{"formula": "InYSc2O6", "sg": "#146", "xc": "SCAN", "remark": "doubtful: it includes the strain energy of another functional's geometry", "energy of mixing from ScInO3 and ScYO3 in the R3c structure [meV/atom]": 11.18}